Calculated properties

VMoSe2Te2 (P-6m2, #187) by r²SCAN+rVV10 -> net magnetic moment 0.17 μB per atom
BaCdO2 (P3121, #152) by DFT (PBEsol) -> calculated band gap 1.68 eV
Ir3RhCu (Cm, #8) by r2SCAN meta-GGA -> volume 13.6 Å³ per atom
InGa2TeSe2 (P3m1, #156) by MACE-MPA-0+D3(BJ) (machine-learned potential) -> bulk modulus 29 GPa
PtNiSe4 (P2/m, #10), with the lattice vectors of PtNiS4 by HSE06+D3(BJ) -> calculated band gap 0.00 eV
Cu3Ti (Fm-3m) by PET-OMat-S (machine-learned potential) -> lowest optical phonon at the zone centre (negative if imaginary) 149.6 cm⁻¹
Hf2GaC (P63/mmc) by r²SCAN+SOC -> formation energy -0.87 eV per atom
NbNiGe (P4/nmm, #129), with the lattice vectors of ZrNiGe by r2SCAN meta-GGA -> resistivity times mean free path, ρλ (along c) 16.57 10⁻¹⁶ Ω m²